Simulation summary

Task: estimate the DFT (PBEsol) result for the (001) surface plane of Au₈In₂Ge (space group Immm, No. 71) (11.8 Å thin film).
Answer: work function 4.6 eV